Task: estimate the DFT-r2SCAN result for an O atom (bonded to 1 In and 2 Zn; to 1 In and 3 Zn without the defect; 1.69 Å from the defect) at interstitial H (charge -1; as a hydroxyl; nearest metals Ga at 2.4 Å, In at 2.5 Å, Zn at 2.7 Å, In at 2.9 Å and In at 3.0 Å) in low-density amorphous InGaZnO4 (4.75 g/cm³) (remark: not checked against measurements; a learned potential made the glass; metals trap two of the electrons, and in HSE06 such forms are almost never as stable as charge +1; without the cell's charged background, about 0.2 eV higher per unit of positive charge; with the core hole its sign may differ).
Answer: initial-state O 1s core-level shift (CLS) from the mean O binding energy in the defect-free film -0.65 eV and initial-state contribution to the O 1s binding energy shift, referenced to the same atom with no defect present -1.05 eV